Computed values

- MgN2Zr, (001)-oriented film, ~11 Å slab cut parallel to {11-20} of the hexagonal parent structure, with Cu occupying the outermost Mg sites: DFT-PBEsol mean distance to the nearest neighbour 2.021 Å, height between the outermost atoms 9.364 Å, distance from a replaced site to the nearest atom of the rest of the film 1.949 Å
- 4H-lead iodide, freestanding sheet, thickness of 4 layers: r²SCAN+D3(BJ) mean distance to the nearest neighbour 3.242 Å, height between the outermost atoms 24.91 Å, mean spacing of the layers 7.055 Å
- tetragonal silver indium selenide (110) surface, slab thickness = 8.6 Å: DFT-r2SCAN mean distance to the nearest neighbour 2.565 Å, distance between the film's outermost nuclei 7.501 Å, shortest distance between two atoms 2.496 Å
- trigonal Co2GaGe2 (0001) surface [P-3m1], slab thickness = 9.4 Å: DFT-r2SCAN mean distance to the nearest neighbour 2.375 Å, distance between the film's outermost nuclei 7.942 Å, shortest distance between two atoms 2.352 Å